First-principles data

LDA run on Mg4ZnO5 (Immm), (001) surface, 14.8 Å film finished: calculated bandgap energy = 1.98 eV
LAK run on orthorhombic Ta₂NbC₃ (Fmmm) finished: calculated bandgap energy = 0.00 eV
HSE06@PBE run on tetragonal K₂PtH₄ (I4/mmm), (100) slab, 11.3-Å-thick slab finished: calculated bandgap energy = 3.74 eV
LDA run on monoclinic In₃GaSeS₃ (Pm) finished: calculated bandgap energy = 0.48 eV